compound & symmetry & theory & remark & result \\
\hline
Ta6W5Hg2 & I4/mmm & DFT (r2SCAN) & - & ρ 17.37 g/cm³; cohesive energy 6.77 eV/atom; Fermi-level density of states 0.691 per eV per atom \\
KAlOS & Cmce, orthorhombic & r²SCAN+rVV10 & - & volume per atom 20.9 Å^3/atom \\
SrPbSeS & P4/mmm, tetragonal & the Wannier-Mott model (on r²SCAN's masses and permittivity) & by the Wannier-Mott model & calculated exciton binding energy included in the optical gap 0.01 eV \\
PaB$_{2}$C & Pmma, orthorhombic & DFT (r2SCAN) & - & enthalpy of formation -0.60 eV/atom \\